Pd2AuF6 (C2/m)
functional: r2SCAN+rVV10
EFG V_zz (Au): 3.56 ×10²¹ V/m²
Au-site field-gradient asymmetry parameter: 0.87
magnitude of C_Q(Au): 47.1 MHz
highest-frequency Au NQR line: 26.3 MHz

amorphous Sb22Se78
functional: r2SCAN+rVV10
site-averaged Sb Born charge: 2.71 e
site-averaged Se Born charge: -0.77 e